crystal	system	functional	remark	result
ZnO(10-10)–LaPb<sub>3</sub> interface	-	r²SCAN with HSE06 band edges	this method failed its lab check	electron barrier -0.11 eV; hole barrier 2.61 eV
BaNb<sub>4</sub>O<sub>6</sub>(001) (P4/mmm) on a MgF<sub>2</sub>(100) (P4<sub>2</sub>/mnm) substrate	-	r²SCAN+rVV10 with HSE06 band edges	this method failed a lab check: a barrier's change between two metals on one substrate	electron barrier 2.11 eV; hole barrier 7.52 eV
Os(0001) bonded to β-gallia-type Al<sub>2</sub>O<sub>3</sub>(100)	-	r²SCAN+rVV10 with HSE06 band edges	-	electron barrier 2.52 eV
Ba(110) bonded to CaF<sub>2</sub>(111)	-	r²SCAN+rVV10 with HSE06 band edges	-	electron barrier 1.49 eV
Sb(0001) bonded to YF<sub>3</sub>(111)	-	r²SCAN+rVV10 with HSE06 band edges	-	electron barrier 4.58 eV
substitutional S on the As site at the Au(001)/GaAs(001) interface	2D concentration of 1.56×10¹⁴ atoms per cm²	HSE06	a lone dopant may differ; an idealized interface; the same calculation in r2SCAN failed its lab check on Si and Ge	electron barrier 0.49 eV; hole barrier 0.86 eV
CuPd(110) on TiO2-ended SrTiO3(001) (cubic perovskite structure)	-	r²SCAN+rVV10 with HSE06 band edges	-	electron barrier 0.57 eV
Ga(001) (Cmce) on a SnO(001) (P4/nmm) substrate	-	r²SCAN+rVV10 with HSE06 band edges	this method failed a lab check: a barrier's change between two metals on one substrate	electron barrier -0.22 eV; hole barrier 0.47 eV
single-layer WSi<sub>2</sub>N<sub>4</sub>/In(001)	-	r²SCAN+rVV10 with HSE06 band edges	this method failed a lab check: a barrier's change between two contacts, against spectra	electron barrier 0.889 eV; hole barrier 1.806 eV
Si(111)–NiGe interface	-	r²SCAN with HSE06 band edges	-	electron barrier 0.48 eV; hole barrier 0.64 eV
CoSi(111) (P2<sub>1</sub>3) on a La<sub>2</sub>GeI<sub>2</sub>(0001) (R-3m) substrate	-	r²SCAN+rVV10 with HSE06 band edges	this method failed a lab check: a barrier's change between two metals on one substrate	electron barrier -0.06 eV; hole barrier 0.69 eV
HfN(100) (Fm-3m) on a Si<sub>2</sub>CN<sub>4</sub>(100) (Aea2) substrate	-	r²SCAN+rVV10 with HSE06 band edges	this method failed a lab check: a barrier's change between two metals on one substrate	electron barrier 2.62 eV; hole barrier 3.15 eV
amorphous Sc0.7Ca0.3O1.16N0.13 on GaN	-	r²SCAN with hybrid band edges	a learned potential made the glass; this method failed a lab check: barrier for electrons	electron barrier 1.467 eV
Si(111)–TiPdGe interface	-	r²SCAN with HSE06 band edges	this method failed its lab check	electron barrier 0.64 eV; hole barrier 0.48 eV
single-layer ZrS<sub>2</sub>/Pt(100)	-	r²SCAN+rVV10 with HSE06 band edges	the sheet didn't stay whole; this method failed a lab check: a barrier's change between two contacts, against spectra	electron barrier 0.737 eV; hole barrier 1.249 eV
Mo on InP(110)	-	r²SCAN with HSE06 band edges	this method failed a lab check: a barrier's change between two contacts on one III–V crystal; this method failed a lab check: a barrier's change between two nitrides or other such compounds on Si or Ge	electron barrier 0.37 eV; hole barrier 0.97 eV
3C-SiC(100)–VRh<sub>3</sub> interface	-	r²SCAN with HSE06 band edges	this method failed its lab check	electron barrier 0.76 eV; hole barrier 1.47 eV
Ga<sub>2</sub>AsP(001)–ScCu interface	-	r²SCAN with HSE06 band edges	this method failed its lab check	electron barrier 0.73 eV; hole barrier 1.08 eV
Si(111)–PdSi interface, with Li segregation	-	r²SCAN with HSE06 band edges	this method failed its lab check	electron barrier 0.38 eV; hole barrier 0.74 eV
BeTe(001)–HfSi interface	-	r²SCAN with HSE06 band edges	this method failed a lab check: a barrier's change between two contacts on one III–V crystal; this method failed a lab check: a barrier's change between two nitrides or other such compounds on Si or Ge	electron barrier 1.82 eV; hole barrier 0.59 eV
single-layer SnSe/Cu(110)	-	r²SCAN+rVV10 with HSE06 band edges	the sheet didn't stay whole; this method failed a lab check: a barrier's change between two contacts, against spectra	electron barrier 0.523 eV; hole barrier 1.022 eV
Cd(0001) bonded to GaN(11−20)	-	r²SCAN+rVV10 with HSE06 band edges	-	electron barrier 1.26 eV
a-Er<sub>0.6</sub>Si<sub>0.4</sub>O<sub>1.7</sub>/GaN stack	-	r²SCAN with hybrid band edges	a learned potential made the glass; this method failed a lab check: barrier for electrons; 4f levels left out	electron barrier 2.64 eV
diamond(100)–Pt<sub>3</sub>In interface	-	r²SCAN with HSE06 band edges	this method failed its lab check	electron barrier 4.47 eV; hole barrier 0.83 eV